DFT results

Compound, Space group, Case, Theory, Result, measured
YZrRu, Pnma, -, PBEsol, elastic shear modulus 29 GPa; Young's modulus E 81 GPa, -
Al₃AsS₆, P6₃, -, LDA, TD-DFT reflectivity R at λ = 58.4 nm 6.2 %; TD-DFT reflectivity R at λ = 30.4 nm 0.17 %; 1/α at 58.4 nm (TDDFT) 25.8 nm; 1/α at 30.4 nm (TDDFT) 242.7 nm, -
FeBe₂, P-62m, non-spin-polarized, r2SCAN, theoretical density 4.69 g/cm³; cohesive energy (E_coh) 3.86 eV/atom; DOS(EF) 0.482 per eV per atom, FeBe2 (P63/mmc): density = 4.632 g/cm³ (X-ray density)
RbLi₂I₂Br, Pmn2₁, -, r²SCAN+rVV10, V/N 36.0 Å^3/atom, -